Calculated properties

Crystal; Case; Method; Remark; Number of s electrons gained within the atom's sphere on introducing the defect
InGaZnO4 in a low-density amorphous state at 5.53 g/cm³; "In atom (with a share of the trapped electrons; neighbours O at 2.15, 2.22, 2.32 and 2.33 Å; nearest metal In at 2.92 Å; 2.92 Å from the defect) at interstitial H (charge -1; as a hydroxyl; nearest metals In at 2.5 Å, In at 2.7 Å, Zn at 2.7 Å, In at 2.7 Å and In at 2.9 Å)"; r2SCAN meta-GGA; "a learned potential made the glass; metals trap two of the electrons, and in HSE06 such forms are almost never as stable as charge +1; includes a lasting rearrangement of the glass"; 0.12